1. w-aluminum nitride, hydrogen-lithium pair (Hᵢ–Li_Al), charge +1, spin 1, about Cs symmetry, nucleus: N with 3 Al at 1.85 to 1.86 Å and 1 Li at 1.90 Å, 3.37 Å from the atom with the most spin: HSE06 (remark: the ground state is unsure) smallest-magnitude principal value of the ¹⁴N hyperfine tensor 0.08 MHz, ¹⁴N A-tensor eigenvalue of intermediate magnitude 1.24 MHz, largest-magnitude principal value of the ¹⁴N hyperfine tensor 3.68 MHz, part of the ¹⁴N hyperfine constant a_iso due to core-electron spin polarization -1.49 MHz
2. wurtzite gallium nitride (P6₃mc, hexagonal), lithium-germanium pair (Li_Ga–Ge_Ga), charge +1, spin 1, about C1 symmetry, nucleus: N with 3 Ga at 1.94 to 1.95 Å and 1 Li at 2.33 Å, with the most spin: HSE06 smallest-magnitude principal value of the ¹⁴N hyperfine tensor -3.94 MHz, ¹⁴N A-tensor eigenvalue of intermediate magnitude -4.44 MHz, largest-magnitude principal value of the ¹⁴N hyperfine tensor 49.0 MHz, part of the ¹⁴N hyperfine constant a_iso due to core-electron spin polarization -18.1 MHz
3. cubic boron nitride, magnesium-magnesium pair (Mg_B–Mg_B), charge -1, spin 1/2, about C2v symmetry, nucleus: N with 4 B at 1.54 to 1.58 Å, 2.37 Å from the atom with the most spin, mean of 4 alike: HSE06 smallest-magnitude principal value of the ¹⁴N hyperfine tensor 1.52 MHz, ¹⁴N A-tensor eigenvalue of intermediate magnitude 1.69 MHz, largest-magnitude principal value of the ¹⁴N hyperfine tensor 9.00 MHz, part of the ¹⁴N hyperfine constant a_iso due to core-electron spin polarization -2.27 MHz